First-principles data

We ran vdW-DF-cx on Hf2TaSe4Te2 [P3m1, No. 156] (+1% strain along [1-100], no Poisson relaxation) and found that its density of states within about 0.2 eV of the Fermi level is 0.379 states/eV per atom.
We ran HSE06 on Zr2AlC [R-3m] and found that its density of states within about 0.2 eV of the Fermi level is 0.258 states/eV per atom and its mean Fermi velocity is 6.457 10⁵ m/s.
When Pt2CuAl5 [Pm, No. 6] (lattice fixed to that of Ni2CuAl5) is calculated with LDA, the density of states within about 0.2 eV of the Fermi level is 0.280 states/eV per atom.
We ran r²SCAN on Nb4Co [Fmmm, No. 69] and found that its density of states within about 0.2 eV of the Fermi level is 1.138 states/eV per atom.
We ran HSE06 on CsCl-type cobalt monoaluminide ([110]–[001] shear strain: +3.6%) and found that its density of states within about 0.2 eV of the Fermi level is 0.199 states/eV per atom, its mean Fermi velocity is 3.592 10⁵ m/s, its energy relative to the unstrained cell is 7.682 meV/atom and its shear stress is 6.170 GPa.
We ran PBEsol on BaScCu2Si2 [P-3m1, No. 164] and found that its density of states within about 0.2 eV of the Fermi level is 0.417 states/eV per atom, its shear modulus (Hill average) is 50.18 GPa, its Young's modulus (Hill average) is 124.0 GPa, its elastic constant C11 is 175.1 GPa, its elastic constant C12 is 42.25 GPa and its elastic constant C13 is 38.83 GPa.
When Sc3TaO [Pm-3m, No. 221] is calculated with r2SCAN+D3(BJ), the density of states within about 0.2 eV of the Fermi level is 1.291 states/eV per atom.
When tantalum digermanide [P6222, No. 180] (under 15 GPa) is calculated with HSE12s, the density of states within about 0.2 eV of the Fermi level is 0.304 states/eV per atom.
When MnFeAl2 [P4/mmm, No. 123] (ε_biax = -1% in the (100) plane) is calculated with PBEsol, the density of states within about 0.2 eV of the Fermi level is 0.809 states/eV per atom, the mean Fermi velocity is 2.631 10⁵ m/s, the spin polarisation near the Fermi level is -58.93 %, the largest spin moment on one atom is 2.150 μB, the energy relative to the unstrained cell is 2.161 meV/atom and the mean in-plane stress, positive in tension is -2.954 GPa.
When ZrCuGe [P63/mmc, No. 194] is calculated with SOGGA, the density of states within about 0.2 eV of the Fermi level is 0.372 states/eV per atom.
When 1T-TaS2 [P-3m1] is calculated with r2SCAN-L, the density of states within about 0.2 eV of the Fermi level is 0.528 states/eV per atom and the mean Fermi velocity is 5.051 10⁵ m/s.
When MgCrF6 [R-3, No. 148] is calculated with PBEsol, the density of states within about 0.2 eV of the Fermi level is 0.875 states/eV per atom, the spin polarisation near the Fermi level is 100 % and the largest spin moment on one atom is 1.698 μB.
We ran r²SCAN on MgLu2RhO6 [R-3, No. 148] and found that its density of states within about 0.2 eV of the Fermi level is 0.441 states/eV per atom, its spin polarisation near the Fermi level is -91.31 % and its largest spin moment on one atom is 0.538 μB.
We ran AM05 on MoPt2Co [P4/mmm, No. 123] and found that its density of states within about 0.2 eV of the Fermi level is 1.094 states/eV per atom, its mean Fermi velocity is 3.121 10⁵ m/s, its spin polarisation near the Fermi level is -59.62 % and its largest spin moment on one atom is 2.005 μB.
When MoW3 [Immm, No. 71] (ε_biax = -1% in the (010) plane) is calculated with PBEsol, the density of states within about 0.2 eV of the Fermi level is 0.490 states/eV per atom, the mean Fermi velocity is 7.411 10⁵ m/s, the energy relative to the unstrained cell is 5.418 meV/atom and the mean in-plane stress, positive in tension is -5.718 GPa.
When CsCl-type rhodium aluminide is calculated with r2SCAN+rVV10, the density of states within about 0.2 eV of the Fermi level is 0.255 states/eV per atom and the mean Fermi velocity is 5.929 10⁵ m/s.